Simulation summary

| compound | symmetry | system | theory | average electron effective mass [m₀] |
|---|---|---|---|---|
| MgCdZn2S4 | Amm2 | +1.2% biaxial strain in the (010) plane | r2SCAN | 0.20 |
| ordered Mg₀.₅Cd₀.₂₅Hg₀.₂₅Te | Cm | - | PBEsol | 0.10 |
| ordered Mg₀.₁₂₅Cd₀.₁₂₅Zn₀.₇₅O | Cm | (001) plane strained biaxially by -0.5% | PBEsol | 0.15 |
| ordered Mg₀.₁₂₅Zn₀.₈₇₅O | R3m | (101̄0) plane strained biaxially by -0.5% | PBE | 0.16 |
| Be₃HgS₃Se | P3m1 | - | PBEsol | 0.29 |
| Cu2InScO4 | P2/m | - | PBE | 0.65 |
| Sn4S7Se | R3m | +3.6% biaxial strain in the (0001) plane | PW91 | 0.23 |
| AlInN₃Sc | Cm | Cm-ordered, unlike-pair fraction 29% | r2SCAN+rVV10 | 0.27 |